Calculations on a nearest-neighbor As_Si–F_O pair in α-quartz silicon dioxide (space group P3221) (charge +1, spin 1/2, about C1 symmetry, nucleus: O with 1 Si at 1.66 Å and 1 As at 1.69 Å, 1.69 Å from the atom with the most spin) with PBEsol on HSE06 geometries (remark: this charge is never the stable one) yield an isotropic ¹⁷O hyperfine coupling a of -42.2 MHz, an axial ¹⁷O hyperfine coupling b (A∥ = a + 2b) of -24.5 MHz, a quadrupole coupling eQVzz/h of ¹⁷O of -7.62 MHz and a net spin on the atom (in its Voronoi cell) of 0.140 electrons.
Calculations on H-for-O substitution in a monoclinic HfO2(010) stack with TiN(001) electrodes on both sides and 3.7 extra O per nm² (interface 1, 2.0 Å from the electrode's outermost plane, site bonded to 2 Hf and 1 Ti, 9.4×10¹³ /cm²) with HSE06 (remark: one site in one model; not checked against measurements) yield a formation energy at the electrode's Fermi level (against H2 molecules and O2 molecules) of 4.53 eV.
Calculations on (cyclopentadienyl)tris(dimethylamido)hafnium adsorbed on a full inhibitor layer of pivalic acid (bound by tBuCOOH + OH* → C5H9O2* + H2O; 3.3 per nm²), less one molecule per cell, on a-HfO2 slab with 6.7 surface OH per nm² (in-plane cell area 1.19 nm², pressure of the gas 10 Pa) with transition-state theory on HSE06-D3(BJ)//r2SCAN+rVV10 (remark: not checked against measurements; one patch of a glass that a learned potential made; with estimated vibrations) yield a log10 of the equilibrium fractional coverage by the intact molecule, ignoring reactions (250 °C) of -4.9.
Calculations on a S_i center in W (tungsten) (space group Im-3m) (minimum-energy position, CN = 6 (S–W), via dissociation of H2S into dissolved S and free H2) with RPBE on rescaled r2SCAN geometries (remark: not checked against measurements) yield a solution energy (without zero-point energy) of 6.17 eV and a solution energy (with zero-point energy from r2SCAN) of 6.12 eV.
Calculations on the gas-phase dissociative electron attachment e⁻ + Mo(cod)(CO)2 → Mo(cod)(CO)⁻ + CO (cod: 1,5-cyclooctadiene) with ωB97M-V//ωB97X-D3(BJ) (remark: not checked against measurements) yield a thermochemical threshold energy at 0 K of 0.90 eV.
Calculations on a V_Si center in zircon-type hafnium orthosilicate (charge 0, spin 1, about C1 symmetry, nucleus: Hf with 8 O at 1.97 to 2.36 Å, 4.19 Å from the atom with the most spin) with PBEsol on HSE06 geometries (remark: a lower, rearranged state exists; the state is in doubt) yield a net spin on the atom (in its Voronoi cell) of 0.005 electrons.
Calculations on the reaction CHOH* → CH* + OH* on Al/Ir-terminated IrAl(110) with harmonic transition-state theory on r2SCAN+rVV10//rev-vdW-DF2 (remark: the same calculation in rev-vdW-DF2 missed its lab check on barriers) yield a log10 of the forward rate constant in s⁻¹ (200 °C) of 7.8, a log10 of the forward rate constant in s⁻¹ (300 °C) of 8.7, a log10 of the forward rate constant in s⁻¹ (400 °C) of 9.3 and a log10 of the backward rate constant in s⁻¹ (300 °C, per site at unit coverages) of 5.3.
With rev-vdW-DF2//r2SCAN+rVV10, we obtain for tricarbonyl(trimethylenemethane)ruthenium adsorbed on a full inhibitor layer of 3-hexyne (bound by hexyne + H* → C6H11*; 2.7 per nm²) on a-TiO2 slab with 4.1 surface OH per nm² (cell footprint 1.46 nm²) (remark: not checked against measurements; one patch of a glass that a learned potential made) a molecular adsorption energy (negative if bound) of -0.39 eV.
With r2SCAN+rVV10, we obtain for SiMe2(NMe2)2 adsorbed on bare monoclinic WO3(001) (non-dissociative adsorption, θ = 0.92 nm⁻²) (remark: the gap nearly closes, so it's sensitive to the cell and method) a net Bader charge on the adsorbate of 0.45 e, a vacuum level shift on adsorption of -1.54 eV and a magnitude of the adsorbate's Hirshfeld spin moment of 0.41 μB.
Calculations on pseudomorphic Ag on single-layer WS2 with r2SCAN+rVV10 yield a biaxial misfit strain (positive if stretched) (against its own fcc (111)) of 10.0 %.
With a collision-limit estimate on ωB97M-V//PBE0-D3(BJ), we obtain for the gas-phase reaction Ti(CH2tBu)(NMe2)3 → Ti(NMe2)3 + CH2tBu (remark: not checked against measurements) a log10 of an upper bound on the high-pressure rate constant in s⁻¹ (200 °C) of -6.9, a log10 of an upper bound on the high-pressure rate constant in s⁻¹ (300 °C) of -2.1 and a log10 of an upper bound on the high-pressure rate constant in s⁻¹ (400 °C) of 1.2.
With dielectric-dependent range-separated hybrid r2SCAN, we obtain for a single Nb-for-Mo substitution in a freestanding 2H-MoS2 monolayer strained in plane to ε_xx = ε_yy = +4% (remark: a charge is only barely stable; such values missed their lab check) a transition level above valence band (+1/0) of 0.04 eV, a transition level below conduction band (+1/0) of 1.72 eV and a transition level relative to the vacuum level (+1/0) of -6.32 eV.
Calculations on a nearest-neighbor N_i–N_i pair in 4H-silicon carbide (space group P63mc) (4H polytype, charge 0, on the C site with 4 Si at 1.89 Å, atom: N with 1 C at 1.43 Å and 2 Si at 1.65 to 1.70 Å, part of the defect) with PBEsol ΔSCF on r2SCAN geometries (remark: such values missed their lab check) yield a core-level N 1s binding-energy shift (relative to N on C's site at charge +1) of -2.03 eV.
With r2SCAN-D4//ωB97X-D3(BJ), we obtain for the ionizing collision of an electron with a free OsI2 molecule producing OsI + I⁺ + 2e (remark: not checked against measurements; includes a large, rough spin-orbit shift; an electronic state is unsure) a thermochemical threshold energy at 0 K of 13.38 eV.
Calculations on an In_Si center in TiSi2 (titanium disilicide) (space group Fddd) (rich limits from the elemental reference phases or the onset of spontaneous vacancy formation, neglecting secondary compound phases) with RPBE on r2SCAN geometries (remark: not checked against measurements) yield a solution energy (Ti-rich, In from bulk In) of 1.11 eV and a solution energy (Si-rich, In from bulk In) of 1.89 eV.
Calculations on the gas-phase adduct of SnCl4 with SiH3N(CH3)2 preceding ligand exchange to Sn(N(CH3)2)Cl3 and SiH3Cl (in the singlet electronic state) with ωB97M-V//ωB97X-D3(BJ) (remark: not checked against measurements) yield an enthalpy at 298 K relative to the separated reactants of -48.0 kJ/mol.
Calculations on a surface Ta atom (bonded to 6 N; 1.2 Å below the surface's top heavy atom; one of 12 alike) of θ-TaN(0001), with a full layer of NH in the places of the next N with RPBE ΔSCF on r2SCAN+rVV10 geometries (remark: its lab check passed, but had no case like this; an idealized termination; the slab is probably too thin, so it may be 0.4 eV off; its calibration, in a metal, may not carry over) yield a core-level Ta 4f7/2 binding energy (from the Fermi level, calibrated to one measured line) of 22.18 eV.
Calculations on the reaction CH3C(O)CHC(CH2)O* + O* → CH2C(O)CHC(CH2)O* + OH* on the Rh(111) surface with r2SCAN+rVV10//rev-vdW-DF2 (remark: not checked against measurements; the slab's lower magnetic state isn't used) yield a reaction energy (each species adsorbed separately) of -0.23 eV.
With HSE06 on r2SCAN geometries, we obtain for substitutional O on the N site at the (10-10) IDB* in GaN (gallium(III) nitride) (space group P63mc) (net charge +1 e) (remark: not checked against measurements) a segregation energy (on the site nearest the fault plane, negative if bound) of -0.197 eV.
With CCSD(T)//ωB97X-D3(BJ), we obtain for H + SiH4 → H2 + SiH3 (abstraction, gas phase) a reaction enthalpy at 298 K of -51.2 kJ/mol.
With CCSD(T)//ωB97X-D3(BJ), we obtain for the gas-phase dissociative electron attachment e⁻ + WCpH2 → WH2 + Cp⁻ (remark: not checked against measurements; a ground state's spin is unsure) a thermochemical threshold energy at 0 K of 2.48 eV.
Calculations on the adsorbed product of the step Ta(NMe2)5 → Ta(NMe2)4* + NMe2* on bare amorphous InGaZnO4 (coverage 0.86 per nm²) with r2SCAN on r2SCAN+rVV10 geometries (remark: one small patch, and a learned potential made the glass; the product may have lower forms) yield a shift of the vacuum level by the adsorbate (relative to the adsorbate-free surface) of -1.52 eV.
Calculations on the Si-O bond-breaking step in the wet etch of Si(CH3)(OH)2-OSiH3 (low-k organosilicate glass cluster model) by aqueous HF with HCl (associative mechanism, 3 additional explicit waters, preformed etchant complex at 1 mol/L) with PBE0-D3(BJ)/SMD//B3LYP-D4 (remark: this method missed its lab check) yield a Gibbs energy of the reactant complex relative to the separated reactants (25 °C) of 8.6 kJ/mol, a Gibbs energy of the first transition state relative to the separated reactants (Si-F forms and 2 H transfers, 25 °C) of 64.7 kJ/mol, a Gibbs energy of the first intermediate relative to the separated reactants (adduct, 25 °C) of 33.2 kJ/mol, a Gibbs energy of the second transition state relative to the separated reactants (H transfer, 25 °C) of 60.2 kJ/mol, a Gibbs energy of the second intermediate relative to the separated reactants (adduct, 25 °C) of 51.6 kJ/mol and a Gibbs energy of the third transition state relative to the separated reactants (Si-O breaks and H transfer, 25 °C) of 58.9 kJ/mol.
With r2SCAN+rVV10//rev-vdW-DF2, we obtain for CH3F adsorbed on Si-terminated hexagonal MoSi2(10-11) (remark: the same calculation in rev-vdW-DF2 missed its lab check) an adsorption energy (negative if bound) of -0.26 eV and a formation energy (against CH4(g), HF(g) and H2(g)) of 0.94 eV.
Calculations on Be-doped monoclinic ZrO2 (P21/c) with Be on 6.25% of cation sites and charge-compensating vacancies on 3.12% of O sites (unstressed, disorder represented by a single Zr30Be2O62 quasirandom cell) with r2SCAN+rVV10 (remark: not checked against measurements) yield a shortest edge of the pseudocubic cell of 5.151 Å, a middle edge of the pseudocubic cell of 5.178 Å and a longest edge of the pseudocubic cell of 5.333 Å.
Calculations on gaseous Ru(CO)3(PMe3)⁺ (doublet, cation of: tricarbonyl(trimethylphosphine)ruthenium) with ωB97X-D3(BJ) yield a zero-point energy of 3.846 eV.
With RPBE ΔSCF on r2SCAN+rVV10 geometries, we obtain for a C atom (bonded to H, O and 2 C) of intact adsorbed AlMe2(OiPr) on adsorbate-free Ir (111) facet (adsorbed at a surface density of 0.98 × 10¹⁴ per cm²) (remark: its lab check passed, but had no case like this; partly dissociated, with a bond stretched by over 18%) a core-level C 1s binding energy (from the Fermi level, calibrated to one measured line) of 285.63 eV.
With B2GP-PLYP-D3(BJ)//ωB97X-D3(BJ), we obtain for the gas-phase dissociative electron attachment e⁻ + dmap → (CH3)2NCH2CHCH3⁻ + O (parent molecule: 1-dimethylamino-2-propoxyl radical) (remark: not checked against measurements) a thermochemical threshold energy at 0 K of 3.83 eV.
Calculations on the TS for the gas-phase reaction of CH3CH2OH with cyclo[OSiH2OSiH2] to give CH3CH2OSiH2OSiH2OH (singlet path; second reactant: a molecular model of a siloxane ring of two Si; surface modeled: silica) with ωB97X-D3(BJ) yield a H-O distance (breaking bond) of 1.06 Å, a H-O Mayer bond order (breaking bond) of 0.69, a Si-O distance (breaking bond) of 2.06 Å, a Si-O Mayer bond order (breaking bond) of 0.55, a H-O distance (forming bond) of 1.44 Å and a H-O Mayer bond order (forming bond) of 0.25.
With RPBE//rev-vdW-DF2, we obtain for CHCHCHCHCHC* → CHCHCH* + CHCHC* on N/Ti-terminated TiN(100) (remark: the saddle has no imaginary mode on a rigid slab) an activation barrier from the adsorbed reactant of 2.12 eV.
With optB88-vdW//rev-vdW-DF2, we obtain for the reaction TiBr4* + SiI3* → TiBr3* + SiBrI3* on Si-terminated TiSi(210) (axes b < c < a) (remark: the same calculation in rev-vdW-DF2 missed its lab check; an adsorbate has partly split; close to its periodic image, so may depend on the cell's size; a lower path, on which other bonds change too, may exist; a much lower path may exist; no saddle was found on the path) an energy of the proposed path's top above the separately adsorbed reactants of 1.67 eV.
Calculations on a Cl atom (bonded to Ta) of intact adsorbed TaCl5 on bare Cu(111) (coverage 1.14 per nm²) with r2SCAN+rVV10 yield a bond length Cl-Ta of 2.33 Å and a height above the adsorbate-free surface's top heavy atom of 4.7 Å.